DFT (r2SCAN) run on SrPtP (P-6m2) finished: mean density of states in a window of roughly ±0.2 eV centred on EF = 0.389 states/eV per atom, average electron speed at the Fermi level = 7.090 10⁵ m/s
SCAN run on TiVS2Te2 (P-6m2) finished: mean density of states in a window of roughly ±0.2 eV centred on EF = 0.566 states/eV per atom, spin polarisation of the electronic states near the Fermi level = 30.14 %, maximum spin magnetic moment on a single atom = 1.331 μ_B
hybrid DFT (HSE06) run on Mg3Pt2Cu (Cmmm) finished: mean density of states in a window of roughly ±0.2 eV centred on EF = 0.276 states/eV per atom
DFT (r2SCAN) run on SnSiGe2 (R3m), +3% (0001) biaxial strain finished: mean density of states in a window of roughly ±0.2 eV centred on EF = 0.044 states/eV per atom, strain energy = 19.33 meV/atom, half-trace of the in-plane stress tensor (compression negative) = 4.040 GPa
DFT (PBEsol) run on Re2CoGa (F-43m), constrained to the Mn2CoGa lattice finished: mean density of states in a window of roughly ±0.2 eV centred on EF = 0.608 states/eV per atom, average electron speed at the Fermi level = 3.070 10⁵ m/s, spin polarisation of the electronic states near the Fermi level = 4.87 %, maximum spin magnetic moment on a single atom = 1.032 μ_B
DFT (PBEsol) run on ScPd2Zn3 (P4mm) finished: mean density of states in a window of roughly ±0.2 eV centred on EF = 0.413 states/eV per atom
DFT (r2SCAN) run on Ru3Al2Si (P4/mmm) finished: mean density of states in a window of roughly ±0.2 eV centred on EF = 0.565 states/eV per atom
r2SCAN+rVV10 run on W6RhNi (Pm-3) finished: mean density of states in a window of roughly ±0.2 eV centred on EF = 1.072 states/eV per atom
WC run on BaPt2Zn2 (I4/mmm) finished: mean density of states in a window of roughly ±0.2 eV centred on EF = 0.372 states/eV per atom
DFT (LDA) run on YNiHgSn2 (I-4m2) finished: mean density of states in a window of roughly ±0.2 eV centred on EF = 0.319 states/eV per atom
v2-sregTM run on Rh4AgLi (Pmmm), +1.2% [010]/[001] shear strain finished: mean density of states in a window of roughly ±0.2 eV centred on EF = 1.147 states/eV per atom
revTPSS run on Sc2CuIn (P4/mmm), under 1 GPa finished: mean density of states in a window of roughly ±0.2 eV centred on EF = 0.794 states/eV per atom, average electron speed at the Fermi level = 3.106 10⁵ m/s
LAK run on AuPd (I41/amd), constrained to the PtPd lattice finished: mean density of states in a window of roughly ±0.2 eV centred on EF = 0.445 states/eV per atom
hybrid DFT (HSE06) run on Y6AlGaN2 (Fm-3m), +2.25% [110]/[001] shear strain finished: mean density of states in a window of roughly ±0.2 eV centred on EF = 0.344 states/eV per atom, strain energy = 2.390 meV/atom, shearing stress = 1.588 GPa
DFT (LDA) run on Mg5Ag (R32) finished: mean density of states in a window of roughly ±0.2 eV centred on EF = 0.285 states/eV per atom
DFT (r2SCAN) run on SrZnAg (P-6m2) finished: mean density of states in a window of roughly ±0.2 eV centred on EF = 0.558 states/eV per atom, average electron speed at the Fermi level = 6.482 10⁵ m/s, free-carrier plasma energy averaged over all directions = 5.708 eV, ab-plane unscreened plasma frequency = 6.164 eV, ħω_p,c = 4.664 eV, direction-averaged ρλ = 12.81 10⁻¹⁶ Ω m²
BLYP run on NaZr2PTe2 (R-3m), constrained to the NaZr2AsTe2 lattice finished: mean density of states in a window of roughly ±0.2 eV centred on EF = 0.316 states/eV per atom
TM run on Y3PdAg2 (P4/mmm) finished: mean density of states in a window of roughly ±0.2 eV centred on EF = 0.731 states/eV per atom
hybrid DFT (HSE06) run on Nb2CSb (P63/mmc), on the lattice of Hf2CSb finished: mean density of states in a window of roughly ±0.2 eV centred on EF = 0.571 states/eV per atom
AM05 run on Ba2LaAu (P4/mmm) finished: mean density of states in a window of roughly ±0.2 eV centred on EF = 1.441 states/eV per atom, average electron speed at the Fermi level = 2.988 10⁵ m/s
DFT (r2SCAN) run on In5PSb4 (R3m) finished: mean density of states in a window of roughly ±0.2 eV centred on EF = 0.040 states/eV per atom
rev-vdW-DF2 run on Ca2Au (Cmce) finished: mean density of states in a window of roughly ±0.2 eV centred on EF = 0.803 states/eV per atom
hybrid DFT (HSE06) run on Nb3W2Mo (P2/m) finished: mean density of states in a window of roughly ±0.2 eV centred on EF = 0.592 states/eV per atom
WC run on MgRh5 (P-62m) finished: mean density of states in a window of roughly ±0.2 eV centred on EF = 1.236 states/eV per atom
optB86b-vdW run on Ca2Cu2AsSb (P-6m2), +1.2% (10-10) biaxial strain finished: mean density of states in a window of roughly ±0.2 eV centred on EF = 0.199 states/eV per atom
SCAN+rVV10 run on Pt2Rh (I4/mmm) finished: mean density of states in a window of roughly ±0.2 eV centred on EF = 1.707 states/eV per atom, average electron speed at the Fermi level = 4.075 10⁵ m/s
DFT (PBEsol) run on Ba2NiCuAs2 (P-6m2), on the lattice of Ba2NiAuAs2 finished: mean density of states in a window of roughly ±0.2 eV centred on EF = 0.600 states/eV per atom, spin polarisation of the electronic states near the Fermi level = -12.95 %, maximum spin magnetic moment on a single atom = 0.111 μ_B, free-carrier plasma energy averaged over all directions = 2.765 eV, ab-plane unscreened plasma frequency = 3.376 eV, direction-averaged ρλ = 25.67 10⁻¹⁶ Ω m²
revTPSS run on Mg3Al (Fm-3m) finished: mean density of states in a window of roughly ±0.2 eV centred on EF = 0.388 states/eV per atom, average electron speed at the Fermi level = 11.32 10⁵ m/s
TM run on ZrV4W (F-43m), constrained to the TiV4W lattice finished: mean density of states in a window of roughly ±0.2 eV centred on EF = 1.364 states/eV per atom
r2SCAN+SOC run on RuTaCN (Amm2) finished: mean density of states in a window of roughly ±0.2 eV centred on EF = 0.480 states/eV per atom
WC run on YTa2Ge2 (I4/mmm) finished: mean density of states in a window of roughly ±0.2 eV centred on EF = 0.298 states/eV per atom
DFT (LDA) run on CsAgAsCl6 (C2), -0.5% uniaxial strain along [001] (remark: doubtful: the average over energy may be far from the value at the Fermi level itself, and can even change the other way) finished: mean density of states in a window of roughly ±0.2 eV centred on EF = 0.572 states/eV per atom